1. hydroxyl-terminated wurtzite ZnO(0001) with bridging OH at a surface density of 5.6 nm⁻², surface Zn atom (bonded to 3 O, and to N of the adsorbate; 1.6 Å below the adsorbate-free surface's top heavy atom) beside intact adsorbed aniline, surface coverage 0.92 nm⁻²: r²SCAN ΔSCF on r²SCAN+rVV10 geometries (remark: the slab has an unscreened polarization field; a bond of the surface opens) final-state contribution to the Zn 2p3/2 core-level shift relative to the substrate peak -0.05 eV
2. GeO2 on (110)-oriented Ge, Ge atom (bonded to 4 O at 1.73 to 1.75 Å; 1.2 Å into the amorphous GeO2 from the interface) in a stack: HSE06 hybrid DFT (remark: one small model of the interface) ground-state Ge partial charge from intrinsic atomic orbitals 1.61 e
3. N_O in amorphous In-Ga-Zn-O (In:Ga:Zn = 2:1:1), where the host O had bonds of 1.79 Å to Ga, 1.93 Å to Zn and 2.08 Å to In: HSE06 (relaxed in HSE06) (remark: a learned potential made the glass; not checked against measurements, and a related check on crystals missed; one site in one model) donor ionization energy (+1/0) 0.58 eV, (0/−1) CTL below the CBM 0.09 eV, (+1/−1) CTL above the VBM 2.06 eV, (+1/0) CTL above the VBM 1.82 eV, acceptor ionization energy (0/−1) 2.30 eV
4. thermal ALD of Ni2Si on Ni-terminated δ-Ni2Si(100) (axes b < a < c) from Ni(iPr-dad)2, then SiH2Cl2, doses: 10 Pa for 2 s then 100 Pa for 10 s, with 5 s purges, iPr-dad: 1,4-diisopropyl-1,4-diazabutadiene: a mean-field microkinetic model on rev-vdW-DF2 (worse than guessing on published processes) (remark: this model missed its lab check; growth from the precursor alone may be false; the model has no sink for the precursor's carbon, so any that stays limits growth; some by-products' volatility is assumed; self-limited growth, off the film's composition, with solid Si3N4 favoured) net GPC (Ni, 200 °C) 0.74 atoms/nm², net GPC (Si, 200 °C) 1.3 atoms/nm²
5. reaction Mo((CH3)3CN)2Cl2* + Al* → Mo((CH3)3CN)2Cl* + AlCl* on Mo(110): rev-vdW-DF2 (remark: this method puts whole depositions too far uphill) reaction energy E_rxn, non-interacting separate adsorbates 0.20 eV
6. gaseous SiMe3(StBu)⁺, doublet, cation of: (tert-butanethiolato)trimethylsilane: ωB97X-D3(BJ) r(Si-C) (center to ligand) 1.851 Å, Si–S distance 2.276 Å, C-Si-C bond angle (min.) 114 °, max. bond angle C-Si-C 116 °, minimum bond angle θ(C–Si–S) 98 °, largest C–Si–S bond angle 109 °
7. clean (110) surface of InP, Si atom (in C3H9Si; bonded to 3 C, and to P of the surface) of the adsorbed product of the step SiMe3(NMe2) → SiMe3* + NMe2*, surface coverage 0.68 nm⁻²: PBEsol ΔSCF on r²SCAN+rVV10 geometries (remark: its lab check passed, but had no case like this; the product may have lower forms) Si 2p3/2 core ionization energy (relative to the vacuum level of the surface with no adsorbate, calibrated using one experimental peak) 105.12 eV
8. interstitial C in the subsurface of Si-terminated CoSi2(111), areal carbon concentration 2.0 nm⁻², lowest-energy configuration with the atom 2.58–5.16 Å below the surface: rev-vdW-DF2 (remark: a whole plane shifted sideways, so it may depend on the slab's size; metastable, as a structure with a displaced host atom lies lower) frequency ν of the softest of the three localized C modes with the host held fixed 305 cm⁻¹, C vibrational frequency (second highest of three modes, frozen lattice) 747 cm⁻¹, C local vibrational mode (LVM) frequency, highest of three, host frozen 950 cm⁻¹
9. the Al vacancy on Al-terminated D022 Al3Nb(110), ideal cut, lowest-energy termination: DFT (PBEsol) (remark: not checked against measurements) effective formation energy (stoichiometric bulk reference, 300 °C) 1.35 eV
10. YAl3N4 (space group Cm), Si on Y's site, an ordered alloy: r2SCAN meta-GGA Q_Bader(Si), q = +1 3.13 e
11. 5-layer stack of BN in Ab Bc Cb Ac Cb stacking, anion positions in capital letters, lowest atomic plane first: optB86b-vdW (remark: not checked against measurements) average electrostatic potential at the atoms of layer 2 relative to those of layer 1 (layers numbered from the bottom) 161.1 mV, average electrostatic potential at the atoms of layer 3 relative to those of layer 2 (layers numbered from the bottom) 1.1 mV, average electrostatic potential at the atoms of layer 4 relative to those of layer 3 (layers numbered from the bottom) -139.6 mV, average electrostatic potential at the atoms of layer 5 relative to those of layer 4 (layers numbered from the bottom) 112.5 mV
12. Mg-substituted polar orthorhombic ZrO2 with Mg on 3.12% of cation sites and 1.56% of the O sites vacant to compensate it, in-plane lattice fixed to the polar phase's (111) plane at +1% biaxial strain, most stable orientation of this phase, one Zr31MgO63 special quasirandom structure: DFT-LDA (remark: not checked against measurements) smallest of the three pseudocubic lattice parameters 5.039 Å, middle pseudocubic lattice parameter 5.053 Å, largest pseudocubic lattice parameter 5.227 Å
13. isolated Ge adatom on clean Ta-terminated θ-TaN(0001): transition-state theory on rev-vdW-DF2 (remark: the same calculation in r2SCAN+rVV10 missed its lab check on barriers) hopping rate per path in the easiest direction at 25 °C 3.8e+06 s⁻¹, hopping rate per path in the easiest direction at 100 °C 5.8e+07 s⁻¹, hopping rate per path in the easiest direction at 250 °C 1.3e+09 s⁻¹, hopping rate per path in the easiest direction at 400 °C 7.3e+09 s⁻¹
14. F-terminated Si0.5Ge0.5(100)-(2×1) surface with one F per dimer atom, etch step F2(g) → F (on a further Si) + F (on its neighbour Ge and a further Si), with the surface's Ge-Si parted (the first reaction of F2 near the Ge-Ge back bond of (*Ge)GeF3; once the site has reacted with 2 F2), 1.22 nm² surface cell: transition-state theory on RPBE//r²SCAN+rVV10 (remark: r2SCAN+rVV10 missed its lab check on barriers; another bond may react more easily; one random arrangement of the alloy; the saddle may be that of another motion) log10 of the reaction rate per free site (s⁻¹) from the gas at 1 Torr and 25 °C -2.3, log10 of the reaction rate per free site (s⁻¹) from the gas at 1 Torr and 250 °C 0.1, log10 of the reaction rate per free site (s⁻¹) from the gas at 1 Torr and 600 °C 1.5
15. SiClOC(CH3)(CHC(CH3)(O)) adsorbed on Ru/Si-terminated CsCl-type RuSi(110): optB88-vdW//rev-vdW-DF2 (remark: the same calculation in rev-vdW-DF2 missed its lab check) formation energy w.r.t. CH4(g), H2O(g), SiH4(g), HCl(g) and H2(g) 2.28 eV
16. gaseous SnH3(NEt2)⁻, doublet, anion of: (diethylamido)trihydridotin: ωB97X-D3(BJ) (remark: the ion is at best metastable) ZPE 4.225 eV
17. production of NH2⁻ plus Zn(NH2) by dissociative attachment of a free electron to vapor-phase Zn(NH2)2: CCSD(T)//ωB97X-D3(BJ) (remark: not checked against measurements) thermodynamic threshold (T = 0 K) 3.06 eV
18. Langmuir–Hinshelwood step Zn(C2H5)(a) + H(a) → Zn(a) + C2H6(a) on the (111) face of Cu: harmonic transition-state theory on optB88-vdW//rev-vdW-DF2 (remark: the same calculation in rev-vdW-DF2 missed its lab check on barriers) log10 of the forward rate constant in s⁻¹ at 200 °C, per site at unit coverages -2.3, log10 of the forward rate constant in s⁻¹ at 300 °C, per site at unit coverages 0.4, log10 of the forward rate constant in s⁻¹ at 400 °C, per site at unit coverages 2.3, base-10 logarithm of the per-site reverse rate constant in s⁻¹ at 300 °C and unit coverages -3.6
19. a free-standing (001) film of 6 cation layers cut from monoclinic (P21/c) ZrO2, in-plane lattice relaxed, with areas as cut, bare: LDA on r²SCAN+rVV10 geometries (remark: not checked against measurements; the film left that phase as it relaxed, and what it became depends on the search) surface excess energy per unit area relative to the parent crystal, averaged over both sides 1.291 J m-2, ΔE_tot w.r.t. the bulk P21/c phase 360.5 meV per cation, absolute vacuum-level difference between the two surfaces 0.00 eV
20. MoSi2 (space group I4/mmm), C11b structure, in shear on (013) along [100], other stresses relaxed: r2SCAN meta-GGA stored elastic energy under 20% shear deformation 305.1 meV/atom, stored elastic energy under 21% shear deformation 328.9 meV/atom, stored elastic energy under 21.9% shear deformation 350.5 meV/atom, stored elastic energy under 22.8% shear deformation 370.2 meV/atom, stored elastic energy under 24.5% shear deformation 403.2 meV/atom
21. gas-phase reaction Ta(OEt)5 → Ta(OEt)4 + OEt: a collision-limit estimate on r²SCAN-D4//PBE0-D3(BJ) (remark: not checked against measurements) log10 k_∞ (s⁻¹), upper bound, 200 °C -24.5, log10 k_∞ (s⁻¹), upper bound, 300 °C -16.5, log10 k_∞ (s⁻¹), upper bound, 400 °C -10.8
22. gaseous MoCp2Br2, name: dibromobis(cyclopentadienyl)molybdenum: ωB97M-V//ωB97X-D3(BJ) Mo 4d contribution to the orbital occupied by the extra electron in the fragmented anion 80 %, C 2p contribution to the orbital occupied by the extra electron in the fragmented anion 14 %, ⟨r²⟩^(1/2) of the extra electron's orbital in the dissociated anion 1.5 Å
23. regular O atom near the interface of amorphous Al2O3 on β-Ga2O3(-201), 2.6 Å into the amorphous Al2O3 from interface 2, total charge +1, reaction: O-H → H on another O, sought towards the channel's middle: HSE06 hybrid DFT (remark: one path at one site in one model; not checked against measurements) forward energy barrier 0.20 eV
24. the aqueous cleavage of the Si-O bond of Si(OH)3-OSi(OH)3 (a cluster model of SiO2) by F⁻, no further explicit waters, etchant at 1 mol/L, associative path: ωB97M-V/SMD//B3LYP-D4 (remark: this method missed its lab check; with so few waters the separated reactants lie too high, so the etchant seems too reactive) E_el(reactant complex) − E_el(separated reactants) -94.8 kJ/mol, electronic energy of the first transition state (Si-F bond formation) relative to the separated reactants -77.8 kJ/mol, electronic energy of the intermediate adduct with respect to the isolated reactants -103.0 kJ/mol, electronic energy change from the isolated reactants to transition state 2 (Si-O bond dissociation) -58.5 kJ/mol, electronic energy of the post-reaction complex with respect to the separated reactants -73.5 kJ/mol